Formula, Space group, System, Theory, Median ħω of optical transitions [eV]
trigonal NaScW2O8, #164, -, r2SCAN+rVV10, 8.210
orthorhombic cobalt phosphosulfide (CoPS), #29, -, r2SCAN, 3.470
Al4CO4, Cmc21, -, HSE06+BSE, 8.637
2H-tungsten ditelluride, -, external pressure of 3 GPa, DD-RSH-CAM, 3.955